PBEsol gives Mg2Pd3Zn (space group P4/mmm) a formation energy of -0.66 eV atom⁻¹. r²SCAN+rVV10 gives iridium substituting for copper (IrCu) in 2H-YCuO2 (space group P63/mmc, No. 194) (25% Ir doping) (remark: doubtful: the moment doesn't fit the electron count, so bands are partly filled on this k-mesh) a net spin magnetic moment per cell of 1.156 μ_B and a largest local spin magnetic moment μ_spin of 0.980 μ_B. HISS predicts that Hf2Au3 (space group I4/mmm, No. 139) has a theoretical energy band gap of 0.00 eV. r2SCAN predicts that MgPdAu6 (space group Fmmm, No. 69) (remark: doubtful: the k-mesh, or the interpolation on it, may be too coarse) has an a-axis length of 5.656 Å, a b of 5.662 Å, a unit-cell parameter c of 17.05 Å and an average nearest-neighbor distance ⟨dNN⟩ of 2.829 Å. GAM predicts that Ta4Ga2C (space group Pbam, No. 55) has a density of states within about 0.4 eV of the Fermi energy of 0.443 states/eV per atom. r²SCAN+D3(BJ) predicts that WMo3S8 (space group P-6m2) has a theoretical width of the largest electronic gap close to EF of 0.991 eV and a theoretical energy of the lowest unoccupied state relative to the highest occupied state of 0.991 eV. r2SCAN predicts that Hf substituting for Zr in ZrCu2Ga (space group P63/mmc) (1 in 8) has a substitutional energy of 0.19 eV. HSE06 predicts that tungsten substituting for zinc (WZn) in chalcopyrite zinc germanium arsenide (1 out of 8) (remark: doubtful: it includes the strain energy of another functional's geometry) has a substitutional energy of 3.47 eV. PET-OMat-S (machine-learned potential) gives a neutral arsenic monovacancy (VAs) in Sc8SiAs3Te4 (space group R-3m, No. 166) (vs. pure elements, 32 atoms/cell) a formation energy E_f of 3.73 eV. DD-RSH-CAM gives Pb substituting for Ga in Na3GaF6 (space group R-3) (1 in 4) a theoretical energy of the lowest unoccupied state relative to the highest occupied state of 4.977 eV, a net spin magnetic moment per cell of 1 μ_B and a largest local spin magnetic moment μ_spin of 0.302 μ_B. HSE06 predicts that a neutral Hg-on-Pd antisite (next to 6 Hg and 3 La) in LaPdHg (space group P31m) (27-atom cell, from the pure elements) (remark: doubtful: it includes the strain energy of another functional's geometry) has a formation energy E_f of 0.88 eV. PBEsol gives a (100)-oriented film of Sc4TiAs5 (t_film ≈ 8 Å, surface ∥ parent {310}_cubic, outermost Sc → Mg) a theoretical energy band gap of 0.00 eV. PBEsol gives SnSi4CGe4 (space group P1, No. 1) a theoretical energy band gap of 0.21 eV. LDA gives the (100) face of CeIr2Sn2 (space group P4/nmm, No. 129) (8.8 Å slab) a density of states within about 0.2 eV of the Fermi energy of 1.166 states/eV per atom, an electron spin polarization in an energy window around EF of 13.91 % and a largest local spin magnetic moment μ_spin of 0.152 μ_B. r²SCAN+D3(BJ)+SOC predicts that Sr2IrPt3Ga4 (space group P-4m2) has a density of states within about 0.4 eV of the Fermi energy of 0.393 states/eV per atom. HSE06 gives the (11-20) face of ordered Ba0.5Sr0.5F (space group R-3m, No. 166) (8.8 Å slab) an electron work function of 2.21 eV. HISS+SOC gives the (100) face of Nb2WSi2 (space group P4/mbm, No. 127) (9.8 Å slab) a density of states within about 0.2 eV of the Fermi energy of 0.395 states/eV per atom. WC gives the (010) surface of GaNbO4 (space group Pnc2) (9.3 Å film) a theoretical energy band gap of 3.24 eV. LDA gives the (101) face of Ca4SnP (space group P4/mmm, No. 123) (12.3 Å slab) a density of states within about 0.2 eV of the Fermi energy of 0.528 states/eV per atom. r2SCAN gives magnesium substituting for indium (MgIn) in ScIr2In (space group Fm-3m, No. 225) (1 out of 8) an a-axis length of 6.402 Å, an average bond length at the dopant site (8 nearest neighbors) of 2.738 Å and a relative change in volume per atom of -0.647 %. r2SCAN predicts that the (010) surface of Y2PdGe (space group Amm2) (7.7 Å film) has a surface formation energy of 1.42 J m⁻². r²SCAN+SOC gives the (11-20) surface of Sc2HfIr2 (space group P-3m1) (8.9 Å film) an electron work function of 3.78 eV. r2SCAN gives AuCu2SbS4 (space group I-42m, No. 121) an a-axis length of 5.525 Å and a unit-cell parameter c of 10.82 Å. PBEsol predicts that molybdenum substituting for hafnium (MoHf) in Sc4Hf3TaN8 (space group R-3m, No. 166) (1 out of 6) has a substitutional energy of 2.84 eV.